First-principles data

Crystal & Symmetry & Case & Functional & Remark & Result \\
\hline
orthorhombic KNbO$_3$ & Amm2, no. 38 & P = 10 GPa & r2SCAN meta-GGA & doubtful & m$_h$* (harmonic average over directions) 1.425 mₑ \\
monoclinic Na$_4$MgSi$_2$Se$_6$ & C2, no. 5 & uniaxial strain ε = -1% along [100] & DFT (PBEsol) & doubtful & m$_h$* (harmonic average over directions) 1.177 mₑ \\
triclinic C$_6$H$_4$S$_4$ & P$\bar{1}$, no. 2 & P = 1.5 GPa & SCAN & - & m$_h$* (harmonic average over directions) 2.225 mₑ \\
monoclinic ZrPtS$_4$ & P2/m, no. 10 & +1% equibiaxial strain in (100) & rev-vdW-DF2 & - & m$_h$* (harmonic average over directions) 0.573 mₑ; E$_{strain}$ 1.615 meV atom⁻¹; average in-plane stress (tensile positive) 1.342 GPa \\